DFT results

We ran HSE06 on K2LiFeF6 (P4/mmm, #123) and found that its narrowing of the HSE06 gap on aligning the spins is 0.27 eV and its HSE06 gap with parallel spins is 4.10 eV. When K3CrF6 (Fm-3m, #225) is calculated with HSE06, the narrowing of the HSE06 gap on aligning the spins is 0.03 eV and the HSE06 gap with parallel spins is 6.06 eV. When spinel CdFe2O4 (Fd-3m, #227) is calculated with HSE06, the narrowing of the HSE06 gap on aligning the spins is 0.85 eV and the HSE06 gap with parallel spins is 2.54 eV. We ran HSE06 on MgMnF4 (P21/c, #14) and found that its narrowing of the HSE06 gap on aligning the spins is 0.81 eV and its HSE06 gap with parallel spins is 4.75 eV. When Na2NiAlF7 (Imma) is calculated with HSE06, the narrowing of the HSE06 gap on aligning the spins is 0.22 eV and the HSE06 gap with parallel spins is 6.33 eV. When KFeF3 (Cmmm, #65) is calculated with HSE06, the narrowing of the HSE06 gap on aligning the spins is 0.55 eV and the HSE06 gap with parallel spins is 3.30 eV. When FeCO3 (C2/c, #15) is calculated with HSE06, the narrowing of the HSE06 gap on aligning the spins is 0.06 eV and the HSE06 gap with parallel spins is 3.65 eV. When CrZrF6 (I4/mmm, #139) is calculated with HSE06, the narrowing of the HSE06 gap on aligning the spins is 0.27 eV and the HSE06 gap with parallel spins is 3.54 eV. When RbMnF5 (P4/m, #83) is calculated with HSE06, the narrowing of the HSE06 gap on aligning the spins is 0.90 eV and the HSE06 gap with parallel spins is 2.98 eV. We ran HSE06 on FeGa3O6 (Cm, #8) and found that its narrowing of the HSE06 gap on aligning the spins is 0.55 eV and its HSE06 gap with parallel spins is 3.34 eV. When Ni2(BO3)(NO3) (R32, #155) is calculated with HSE06, the narrowing of the HSE06 gap on aligning the spins is 0.56 eV and the HSE06 gap with parallel spins is 2.52 eV. When Na4LiFeF8 (Cmmm, #65) is calculated with HSE06, the narrowing of the HSE06 gap on aligning the spins is 0.05 eV and the HSE06 gap with parallel spins is 5.11 eV. We ran HSE06 on Tl2MnF6 (Fm-3m) and found that its narrowing of the HSE06 gap on aligning the spins is 0.16 eV and its HSE06 gap with parallel spins is 3.62 eV. When BiFeF6 (R-3, #148) is calculated with HSE06, the narrowing of the HSE06 gap on aligning the spins is 0.35 eV and the HSE06 gap with parallel spins is 3.84 eV. When K2NaCrF6 (P4/mmm, #123) is calculated with HSE06, the narrowing of the HSE06 gap on aligning the spins is 0.62 eV and the HSE06 gap with parallel spins is 4.13 eV. When RbCr2F6 (P4mm, #99) is calculated with HSE06, the narrowing of the HSE06 gap on aligning the spins is 0.78 eV and the HSE06 gap with parallel spins is 0.87 eV.